FeNi5 (Cmmm) by DFT-PBEsol => plasma frequency of the majority-spin carriers 5.2 eV, majority-spin density of states at the Fermi level 0.16 per eV per atom, λ_ep for majority-spin carriers 0.057, majority-spin transport electron-phonon coupling constant 0.056, minority-spin plasma energy 2.7 eV, minority-spin electronic density of states N_↓(E_F) 0.70 per eV per atom
HoAu3Al7 (R-3c) by DFT (r2SCAN) => intraband plasma frequency Ω_p 3.6 eV, ⟨v_F²⟩^(1/2) 0.70 ×10⁶ m/s, logarithmic average phonon frequency ω_log 18 meV, λ-weighted rms phonon frequency √⟨ω²⟩ 26 meV, product λ⟨ω²⟩ of electron-phonon coupling strength and mean-square phonon energy 140 meV², median phonon energy weighted by α²F(ω)/ω 19 meV
Mg3Ir (P63cm) by PBEsol + spin-orbit coupling => a-axis plasma energy 4.2 eV, plasma energy along the c axis 3.9 eV
Hf2ZrN (Cmmm) by DFT (r2SCAN) => intraband plasma frequency Ω_p 3.7 eV, ⟨v_F²⟩^(1/2) 0.49 ×10⁶ m/s, logarithmic average phonon frequency ω_log 21 meV, λ-weighted rms phonon frequency √⟨ω²⟩ 30 meV, product λ⟨ω²⟩ of electron-phonon coupling strength and mean-square phonon energy 270 meV², median phonon energy weighted by α²F(ω)/ω 19 meV
BaRuIrGe2 (I-4m2) by PBEsol + spin-orbit coupling => a-axis plasma energy 2.9 eV, plasma energy along the c axis 4.4 eV
CaRu2SiP (I4mm) by DFT (r2SCAN) => a-axis plasma energy 3.9 eV, plasma energy along the c axis 4.2 eV
BaMg2Ge2 (I4/mmm) by DFT (r2SCAN) => intraband plasma frequency Ω_p 1.9 eV, ⟨v_F²⟩^(1/2) 0.47 ×10⁶ m/s, logarithmic average phonon frequency ω_log 13 meV, λ-weighted rms phonon frequency √⟨ω²⟩ 16 meV, product λ⟨ω²⟩ of electron-phonon coupling strength and mean-square phonon energy 56 meV², median phonon energy weighted by α²F(ω)/ω 11 meV
B2 HfRu by PBEsol + spin-orbit coupling => intraband plasma frequency Ω_p 4.3 eV, ⟨v_F²⟩^(1/2) 0.77 ×10⁶ m/s, D(E_F) including both spins 0.20 per eV per atom, dimensionless electron–phonon coupling (EPC) strength λ 0.12, transport electron-phonon coupling constant 0.12, phonon energy at which the cumulative transport electron-phonon coupling reaches half its total 21 meV
D024 ZrPd3 (P63/mmc) by DFT (r2SCAN) => intraband plasma frequency Ω_p 2.9 eV, ⟨v_F²⟩^(1/2) 0.51 ×10⁶ m/s, D(E_F) including both spins 0.20 per eV per atom, dimensionless electron–phonon coupling (EPC) strength λ 0.12, transport electron-phonon coupling constant 0.12, phonon energy at which the cumulative transport electron-phonon coupling reaches half its total 18 meV
ordered W0.75Mo0.25 (P4/mmm) by PBEsol + spin-orbit coupling => a-axis plasma energy 7.2 eV, plasma energy along the c axis 7.2 eV
Pd3Se2 (R32) by DFT (r2SCAN) => intraband plasma frequency Ω_p 3.4 eV, ⟨v_F²⟩^(1/2) 0.48 ×10⁶ m/s, logarithmic average phonon frequency ω_log 14 meV, λ-weighted rms phonon frequency √⟨ω²⟩ 17 meV, product λ⟨ω²⟩ of electron-phonon coupling strength and mean-square phonon energy 75 meV², median phonon energy weighted by α²F(ω)/ω 16 meV
Hf2Zn (I4/mmm) by DFT (r2SCAN) => intraband plasma frequency Ω_p 4.3 eV, ⟨v_F²⟩^(1/2) 0.46 ×10⁶ m/s, D(E_F) including both spins 0.66 per eV per atom, dimensionless electron–phonon coupling (EPC) strength λ 0.47, transport electron-phonon coupling constant 0.50, phonon energy at which the cumulative transport electron-phonon coupling reaches half its total 12 meV
La3MgNi8 (R3m) by DFT (r2SCAN) => intraband plasma frequency Ω_p 2.0 eV, ⟨v_F²⟩^(1/2) 0.22 ×10⁶ m/s, logarithmic average phonon frequency ω_log 13 meV, λ-weighted rms phonon frequency √⟨ω²⟩ 16 meV, product λ⟨ω²⟩ of electron-phonon coupling strength and mean-square phonon energy 67 meV², median phonon energy weighted by α²F(ω)/ω 15 meV
SrPd2Al (Pmmn) by DFT (r2SCAN) => intraband plasma frequency Ω_p 4.6 eV, ⟨v_F²⟩^(1/2) 0.74 ×10⁶ m/s, logarithmic average phonon frequency ω_log 14 meV, λ-weighted rms phonon frequency √⟨ω²⟩ 20 meV, product λ⟨ω²⟩ of electron-phonon coupling strength and mean-square phonon energy 79 meV², median phonon energy weighted by α²F(ω)/ω 12 meV
Cu3Ag (Pmma) by DFT (r2SCAN) => intraband plasma frequency Ω_p 8.7 eV, ⟨v_F²⟩^(1/2) 1.16 ×10⁶ m/s, logarithmic average phonon frequency ω_log 15 meV, λ-weighted rms phonon frequency √⟨ω²⟩ 18 meV, product λ⟨ω²⟩ of electron-phonon coupling strength and mean-square phonon energy 47 meV², median phonon energy weighted by α²F(ω)/ω 16 meV
SrPd (Cmcm) by DFT (r2SCAN) => intraband plasma frequency Ω_p 1.9 eV, ⟨v_F²⟩^(1/2) 0.39 ×10⁶ m/s, logarithmic average phonon frequency ω_log 9.3 meV, λ-weighted rms phonon frequency √⟨ω²⟩ 11 meV, product λ⟨ω²⟩ of electron-phonon coupling strength and mean-square phonon energy 13 meV², median phonon energy weighted by α²F(ω)/ω 10 meV